1. GaSr2 (space group Pnma, no. 62), (201) surface: r2SCAN+rVV10 γ_surf 0.65 J/m2
2. half-Heusler SnNiZr, temperature: 900: r2SCAN+rVV10 lattice contribution to the c-axis thermal conductivity at 900 K from Boltzmann transport theory at the r2SCAN level 5.99 W/m-K
3. Zn2SiTe4 (space group I-4, no. 82), temperature: 300: Boltzmann equation in r2SCAN directionally averaged lattice thermal conductivity κL at 300 K from the r2SCAN phonon BTE 5.34 W/m-K, lowest principal lattice thermal conductivity at 300 K from the phonon Boltzmann equation with r2SCAN force constants 4.17 W/m-K, max/min LTC anisotropy at 300 K (DFT-r2SCAN + BTE) 1.42, mean fractional phonon linewidth ⟨Γ/ω⟩ at T = 300 K from r²SCAN 0.8 %, coherence fraction κC/(κP + κC) at 300 K from r2SCAN BTE calculations 0.83 %
4. InRh2Si (space group Pmmn, no. 59): DFT (r2SCAN) theoretical density 8.81 g/cm3, energy relative to competing phases 17 meV/atom, cohesive energy 5.17 eV atom⁻¹, DOS at the Fermi level 0.30 per eV per atom
5. ZnAg3Ba3 (space group Cmcm, no. 63), (010) surface: DFT (r2SCAN) WF 2.05 eV
6. YAlO3 (space group Pnma): DFT (r2SCAN) theoretical density 5.35 g/cm3, energy relative to competing phases -1 meV/atom, cohesive energy 6.88 eV atom⁻¹; vs measured: density = 5.35 g/cm³ (orthorhombic, single crystal, undoped)
7. SrSn3O4 (space group P-62c): HSEsol mean atomic volume 17.4 A^3/atom
8. MnCuAl2 (space group P4/mmm): DFT (r2SCAN) middle principal plasma frequency normalised by the highest 1, flat-surface solar absorptance 38 %, daylight transmittance at a film thickness of 200 nm 0.00 %, plasmonic FOM (−Re ε/Im ε) at 555 nm 0.01, 555 nm reflectivity 57 %, polarization contrast in reflectance at 555 nm 2 points